2H-WS2 (P63/mmc) with Cl on 2.08% of the S sites (7.7×10²⁰ cm⁻³), bulk layered crystal, periodic array of neutral dopants, at the undoped r2SCAN+rVV10 lattice, no spin-orbit coupling by LAK on r²SCAN+rVV10 geometries (remark: not checked against measurements; its carriers are neither clearly free nor bound) => shift on doping of the fourth-lowest level into which the conduction band edge splits (majority spin) 0.006 eV, spectral weight of the fourth-lowest level into which the conduction band edge splits (majority spin) 25 %
Ir adatom on bare InAs(110) by HSE06//r²SCAN+rVV10 (remark: the same calculation in r2SCAN+rVV10 missed its lab check on barriers; the adatom is metastable, as it's lower once it enters or rearranges the surface; it may sink or react before it hops; it lies within the top layers, so is no ordinary adatom) => Ed (hopping, second easiest direction) 1.487 eV